| Formula | System | Method | Remark | Bader charge of the molecule [e] | Longest bond length in the molecule [Å] | Largest displacement of an atom of the glass [Å] | Strain energy of the glass [eV] |
|---|---|---|---|---|---|---|---|
| hydrogenated amorphous silicon, with 10% H (modelled as H12Si108) | one H2O molecule, at one cell's bottleneck, in a ring of 10 Si atoms, centred 1.96 Å from the nearest atom of the undisturbed glass, closest contact O to Si 1.94 Å, at the transition state | r2SCAN+rVV10 | a learned potential made the glass; bonds of the glass change; for the intact gas, which may also react with the glass; the gas is partly an ion, which semilocal DFT favours; a lower path may be missing | -0.31 | 1.020 | 0.63 | 1.31 |